DFT results

Calculations on CdAs (Pbca, #61) (biaxial ε∥ = -0.8%, (001) plane) with PBEsol yield a longest Cd bond length in the first coordination shell of 3.059 angstrom and a (001) out-of-plane strain of 0.747 %.

With r2SCAN, we obtain for Cd4HfSnO8 (P2/m, #10) (at 2.5 gigapascals) a longest Cd bond length in the first coordination shell of 2.543 angstrom and a volume strain εV of -1.561 %.

With PBEsol, we obtain for CdHg2Zn3O6 (Cm, #8) (biaxial ε∥ = +3%, (100) plane) a longest Cd bond length in the first coordination shell of 2.216 angstrom and a (100) out-of-plane strain of -3.330 %.

With PBEsol, we obtain for Mg2CdO3 (Immm) (+3% biaxial strain in the (001) plane) a longest Cd bond length in the first coordination shell of 2.330 angstrom and a (001) out-of-plane strain of -1.744 %.

With PBEsol, we obtain for Mg3CdHgSSe4 (Pm, #6) (biaxial ε∥ = -1.2%, (001) plane) a longest Cd bond length in the first coordination shell of 2.633 angstrom and a (001) out-of-plane strain of 1.094 %.

Calculations on CdMnTe2 (Cm, #8) (biaxial ε∥ = +0.75%, (001) plane) with PBEsol yield a longest Cd bond length in the first coordination shell of 2.816 angstrom and a (001) out-of-plane strain of -0.717 %.

With r2SCAN, we obtain for Hg3Cd3STe5 (Pmmm, #47) (at 3 gigapascals) a longest Cd bond length in the first coordination shell of 3.077 angstrom and a volume strain εV of -4.646 %.

With PBE, we obtain for Cd2Zn3Se4Te (Imm2, #44) (biaxial ε∥ = +1.5%, (001) plane) a longest Cd bond length in the first coordination shell of 2.819 angstrom and a (001) out-of-plane strain of -1.836 %.

Calculations on CdHgMg2Se4 (Pmm2) with PBE yield a longest Cd bond length in the first coordination shell of 2.679 angstrom.